| Compound | Symmetry | System | Theory | Remark | Result |
|---|---|---|---|---|---|
| InRbTe₂ | I4/mcm, no. 140 | - | HSE06@PBE | - | calculated lowest direct band-gap energy E_dir 2.151 eV |
| CoPb₄Y₂Zn₄ | Pmm2, no. 25 | - | GGA-PBE | - | heat of formation -0.14 eV per atom |
| O₂SnZn | P4mm, no. 99 | - | PBE+D3(BJ) | doubtful | me* 0.32 m0 |
| Pb4SnSe5 | I4/mmm | -1.2% biaxial strain in the (001) plane | SevenNet-l3i5 (machine-learned potential) | - | atomic volume 29.1 A^3/atom |
| Ga₂STe | R3̄m, no. 166 | - | GGA-PBE | - | incompressibility 54 GPa |
| B2 InY | - | - | optB88-vdW | - | electronic density of states near the Fermi level (within about 0.2 eV) 0.534 states/eV per atom; Fermi velocity averaged over the Fermi surface 4.246 10⁵ m/s |
| Mo₃S₆Se₂W | Cm, no. 8 | +1.5% equibiaxial strain in (100) | PET-OMAD-S+D3(BJ) (machine-learned potential) | - | atomic volume 17.3 A^3/atom |
| Cs₂F₆InRb | Fm3̄m, no. 225 | -4.5% uniaxial strain parallel to [111] | GGA-PBEsol | - | atomic volume 20.8 A^3/atom |
| AsB₂Sb | P4̄m2, no. 115 | - | PBE+D3(BJ) | - | atomic volume 15.8 A^3/atom |
| Br₃N₃Ni₂Sc₂ | P6̄m2, no. 187 | - | PET-OMat-S (machine-learned potential) | without LO-TO splitting | highest phonon wavenumber at q = 0 (without LO–TO splitting) 425 cm^-1 |
| Sc3InGa2N6 | C2 | - | r²SCAN | - | atomic volume 11.0 A^3/atom |
| S₃SeW₂ | P3̄m1, no. 164 | P3̄m1 ordering, 5% unlike pairs | r2SCAN0 | - | calculated electronic band gap 1.96 eV |